[PBE0-D3(BJ)//ωB97X-D3(BJ)] the gas-phase dissociation Mo(O)Me → MoO + CH3 (remark: not checked against measurements): bond dissociation energy at 0 K = 2.80 eV
[r2SCAN+rVV10] AlN(10-10) passivated with one NH2 group on every outermost Al and one H atom on every outermost N, band of the symmetric N-H stretch of weakly hydrogen-bonded NH2 bonded to Al (3 modes per cell) at the reacting site before the step N-H* + Hf(NEtMe)4 → N-Hf(NEtMe)3* + HNEtMe, computational cell 0.9 nm² in area (remark: not checked against measurements): infrared intensity (per cell, field normal to the surface) = 0.6 km/mol
[transition-state theory on optB88-vdW//r2SCAN+rVV10] amorphous Si3N4 with 4.3 NH2 and 4.3 NH per nm², reaction [C5H7O2]* + Ru(cymene)(chd) → [C5H7O2]Ru(cymene)* + chd (Ru(cymene)(chd) = (1,3-cyclohexadiene)(p-cymene)ruthenium) at a full inhibitor layer of acetylacetone (enol) (bound by Hacac + NH2* → C5H7O2* + NH3; 3.4 per nm²), 1.16 nm² cell, gas at 10 Pa (remark: not checked against measurements; its edge-sharing tetrahedra may be unusually reactive; no saddle was found; one patch of a glass that a learned potential made; the products lie above the transition state; the slab has a lower form; with estimated vibrations): log10 of the reaction probability per collision (250 °C) = -21.9
[RPBE//rev-vdW-DF2] layer of CH3 adsorbed on the silicon-terminated (021) face of ZrSi2 (indexed with c < a < b), slab area 0.92 × 10⁻¹⁴ cm² per cell (remark: not checked against measurements; the surface itself rearranges; may be far too high, as forms that rebuild the surface were set aside): mean adsorption energy per adsorbate (negative if bound) (9.8 per nm²) = -1.51 eV, mean adsorption energy per adsorbate (negative if bound) (10.9 per nm²) = -1.35 eV
[HSE06 on r2SCAN geometries] amorphous In-Ga-Zn-O (In:Ga:Zn = 2:1:3), O atom (bonded to 2 In and 2 Zn; 2.76 Å from the defect) at interstitial H (charge +1; as a hydroxyl; nearest metals Zn at 2.3 Å, Zn at 2.4 Å, Ga at 2.5 Å, In at 2.9 Å and In at 2.9 Å) (remark: such values missed their lab check; a learned potential made the glass): quadrupole coupling C_Q of ¹⁷O = -3.27 MHz
[DFT-HSE06] Si vacancy near the interface of SiO2 on Si(001) under 1.5% biaxial compression, interface 1, 2.1 Å deep in Si, site with Si coordination number 4, μe at the VBM of Si, Si as the atomic reservoir (remark: one site in one model; not checked against measurements): formation energy (charge +1) = 1.76 eV, formation energy (charge 0) = 2.13 eV, formation energy (charge -1) = 2.75 eV, formation energy (charge -2) = 3.69 eV
[ωB97M-V//ωB97X-D3(BJ)] gas-phase dissociation SnH3(vinyl)⁻ → SnH3⁻ + C2H3 (remark: not checked against measurements; the ion is at best metastable): dissociation energy at 0 K = 0.85 eV
[transition-state theory on rev-vdW-DF2//r2SCAN+rVV10] pristine TiN(100), reaction Ru(chd)(CO)3 → Ru(chd)(CO)2* + CO* (Ru(chd)(CO)3 = tricarbonyl(1,3-cyclohexadiene)ruthenium) at a full inhibitor layer of acetic acid (bound by AcOH → C2H3O2* + ½ H2; 5.6 per nm²), less one molecule per cell,, 1.78 nm² periodic slab, gas held at 10 Pa (remark: not checked against measurements; from a constrained structure, not a true saddle; its electronic state is in doubt; the product can fall back, so it assumes a further step that takes 1 s; with estimated vibrations): log10 of the net rate per site in s⁻¹, ignoring competing reactions (150 °C) = -14.7, log10 of the net rate per site in s⁻¹, ignoring competing reactions (250 °C) = -14.8, log10 of the net rate per site in s⁻¹, ignoring competing reactions (350 °C) = -14.9